With r2SCAN meta-GGA, we obtain for an excess Hf atom in non-crystalline Ti₄₇N₃₃O₂₀ (starting positions at the largest voids, after relaxation, mean over sites) (remark: a learned potential made the glass) an atoms-in-molecules (AIM) charge on Hf in its relaxed site of 2.15 e, a volume assigned to hafnium at rest by Bader partitioning of the charge density of 12.0 Å³, a local magnetic moment of Hf in the relaxed position of 0 μB and a first-neighbour distance of the Hf atom at its local energy minimum of 2.06 angstrom.

Calculations on a Sc_Hf-V_O pair in monoclinic HfO₂ (+1 charge state, on the oxygen site with 3 hafnium neighbors between 2.04 and 2.14 Å) with r2SCAN meta-GGA yield a Bader charge on a single Hf atom at 3.8 Å from the defect centre of 2.66 e, a Bader charge on a single O atom at 4.2 Å from the defect centre of -1.36 e, a Bader charge on a single Hf atom at 4.3 Å from the defect centre of 2.65 e, a Bader charge on a single O atom at 4.5 Å from the defect centre of -1.33 e, a Bader charge on a single O atom at 5.2 Å from the defect centre of -1.33 e and a Bader charge on a single Hf atom at 5.3 Å from the defect centre of 2.65 e.

With r²SCAN on r²SCAN+rVV10 geometries, we obtain for a Hf atom (bonded to 4 Cl, and to 2 O of the surface) of intact adsorbed HfCl4 on hydroxylated α-Al2O3(0001), with 5.1 terminal OH and 5.1 bridging OH per nm² (coverage 0.73 per nm²) (remark: a bond of the surface opens) a ground-state QTAIM charge of Hf of 2.49 e, a Q_Bader of Hf (final state, incl. core-hole charge) of 2.51 e and an adsorbate's uptake of Bader electrons in response to core ionisation (overstates the charge transfer) of 0.24.

With r2SCAN meta-GGA, we obtain for a La_Zr-Hᵢ pair in HfZrO₄ (space group Pc, no. 7) (polar orthorhombic phase, Hf and Zr in alternate (001) planes, charge 0, atom: Hf with 7 O at 2.02 to 2.29 Å, 3.8 Å from the defect) a Hf Bader charge q (ground state) of 2.64 e and a change in Hf Bader charge relative to the perfect crystal of -0.02 e.

Calculations on a Hf atom (bonded to 5 O at 2.04 to 2.64 Å; 5.1 Å into the amorphous HfO2 from the electrode's outer plane) in a stack of a-HfO₂ between two TiN(111) contacts (5.2 extra O/nm²) with r2SCAN meta-GGA (remark: one small model of the interface; the stack has a lower, rebuilt form) yield a ground-state QTAIM charge of Hf of 1.92 e.

With r2SCAN meta-GGA, we obtain for a F_O-V_Hf pair in hafnon (HfSiO₄) (charge -3, atom: Hf with 7 O at 1.96 to 2.33 Å and 1 F at 2.40 Å, 2.4 Å from the defect) a Hf Bader charge q (ground state) of 2.72 e and a change in Hf Bader charge relative to the perfect crystal of -0.02 e.